Computed values

With r²SCAN molecular dynamics, we obtain for one impact of a neutral 75 eV Ar atom on chlorine-terminated silicon (100) in the 2×1 reconstruction (one Cl at each end of every dimer) (incident along the normal, aimed at a point 0.1 Å from the middle of the widest gap between the top atoms, on a line that passes 1.90 Å from Si 1.2 Å below the top and 0.15 Å from Si 2.5 Å below the top, slab at 0 K) (remark: one trajectory, not a mean) a distance of closest approach between the projectile and any Cl atom of 2.60 Å, a distance of closest approach between the projectile and any Si atom of 1.27 Å, a maximum recoil energy of any Si target atom of 60.95 eV and a maximum recoil energy of any Cl target atom of 0.12 eV.